Simulation summary

ordered Hf0.75Zr0.25C (R-3m) by PBE → lattice parameter a 3.300 angstrom, lattice parameter c 32.34 angstrom, calculated density 11.02 g/cc, mean nearest-neighbour (NN) spacing 2.330 angstrom, shortest C nearest-neighbour distance 2.326 angstrom, distance from carbon to the furthest atom in its first coordination sphere 2.349 angstrom
GeHf5N8 (Pm) by LDA → formation energy per atom -1.55 eV atom⁻¹
In3P2As (P3m1), biaxially strained by +2% in the (0001) plane by PBE+D3 → cell volume per atom 27.7 A^3/atom
H4MnO2BrCl (Cm) by PBE → cell volume per atom 15.3 A^3/atom